First-principles data

## Cu₂Ta₄O₁₁ in C222₁
hybrid DFT (HSE06) results
phonon mean free path at which the normalized cumulative κ_L reaches 0.5 (BTE with HSE06, T = 300 K): 15.0 nm
HSE06-BTE average κ_lat at 300 K with no isotope scattering: 2.56 W m-1 K-1
four-phonon scattering fraction for heat-carrying phonons at 300 K (BTE, HSE06): 9.8 %

## schafarzikite-type NiSb₂O₄
hybrid DFT (HSE06) results
phonon mean free path at which the normalized cumulative κ_L reaches 0.5 (BTE with HSE06, T = 300 K): 17.8 nm
four-phonon scattering fraction for heat-carrying phonons at 300 K (BTE, HSE06): 19.8 %

## MgNiO₂ in P4/nmm
hybrid DFT (HSE06) results
phonon mean free path at which the normalized cumulative κ_L reaches 0.5 (BTE with HSE06, T = 300 K): 120.8 nm
four-phonon scattering fraction for heat-carrying phonons at 300 K (BTE, HSE06): 6.1 %

## RbMn₄O₈ in C2/m
hybrid DFT (HSE06) results
phonon mean free path at which the normalized cumulative κ_L reaches 0.5 (BTE with HSE06, T = 300 K): 20.5 nm
four-phonon scattering fraction for heat-carrying phonons at 300 K (BTE, HSE06): 6.2 %

## Gd₂WO₆ in P2₁2₁2₁
hybrid DFT (HSE06) results
phonon mean free path at which the normalized cumulative κ_L reaches 0.5 (BTE with HSE06, T = 300 K): 45.4 nm
four-phonon scattering fraction for heat-carrying phonons at 300 K (BTE, HSE06): 3.8 %

## Sr₂CuO₂F₂ in I4/mmm
hybrid DFT (HSE06) results
phonon mean free path at which the normalized cumulative κ_L reaches 0.5 (BTE with HSE06, T = 300 K): 20.4 nm
four-phonon scattering fraction for heat-carrying phonons at 300 K (BTE, HSE06): 7.5 %

## ScMo2O6 in P21
hybrid DFT (HSE06) results
phonon mean free path at which the normalized cumulative κ_L reaches 0.5 (BTE with HSE06, T = 300 K): 54.5 nm
four-phonon scattering fraction for heat-carrying phonons at 300 K (BTE, HSE06): 4.1 %

## MnPdPt₂O₆ in P2/m
hybrid DFT (HSE06) results
phonon mean free path at which the normalized cumulative κ_L reaches 0.5 (BTE with HSE06, T = 300 K): 140.7 nm
four-phonon scattering fraction for heat-carrying phonons at 300 K (BTE, HSE06): 7.4 %

## Ga₂V₃O₈ in C2/c
hybrid DFT (HSE06) results
phonon mean free path at which the normalized cumulative κ_L reaches 0.5 (BTE with HSE06, T = 300 K): 140.3 nm
four-phonon scattering fraction for heat-carrying phonons at 300 K (BTE, HSE06): 2.7 %

## La6RhO12 in R-3
hybrid DFT (HSE06) results
phonon mean free path at which the normalized cumulative κ_L reaches 0.5 (BTE with HSE06, T = 300 K): 32.2 nm
four-phonon scattering fraction for heat-carrying phonons at 300 K (BTE, HSE06): 6.8 %

## YCu₂O₄ in C2/c
hybrid DFT (HSE06) results
phonon mean free path at which the normalized cumulative κ_L reaches 0.5 (BTE with HSE06, T = 300 K): 72.0 nm
four-phonon scattering fraction for heat-carrying phonons at 300 K (BTE, HSE06): 2.6 %

## SnGeSi₄ in P2/m
hybrid DFT (HSE06) results
phonon mean free path at which the normalized cumulative κ_L reaches 0.5 (BTE with HSE06, T = 300 K): 86.7 nm
HSE06-BTE average κ_lat at 300 K with no isotope scattering: 17.96 W m-1 K-1
four-phonon scattering fraction for heat-carrying phonons at 300 K (BTE, HSE06): 9.6 %

## Bi₂CuFeO₆ in R3
hybrid DFT (HSE06) results
phonon mean free path at which the normalized cumulative κ_L reaches 0.5 (BTE with HSE06, T = 300 K): 37.1 nm
four-phonon scattering fraction for heat-carrying phonons at 300 K (BTE, HSE06): 10.4 %